| crystal | symmetry | system | theory | atomic volume [Å^3/atom] |
|---|---|---|---|---|
| ordered Ba0.5Sr0.5Se2Te | #81 | SL with (m, n) = (1, 1) | r2SCAN | 29 |
| MoPdPt | #67 | SL with (m, n) = (2, 2) | SevenNet-l3i5 (machine-learned potential) | 16 |
| Hf2B | #166 | - | PBEsol | 16 |
| Sc4Au2ZnAl | R-3m | - | HSE06 | 19 |